GGA-PBEsol gives PdAu2InSb2 (#115) a theoretical band gap of 0.00 eV. SCAN+rVV10 gives Cd2MnS3 (#186) (remark: not the ground state) a mean electron effective mass of 0.15 electron masses. r2SCAN+D3(BJ)-ATM predicts that TaCu (#187) has a volume of 15.1 Å³ per atom. r2SCAN+D3(BJ)-ATM predicts that LaGaOS2 (#57) has a static dielectric constant of 21.5.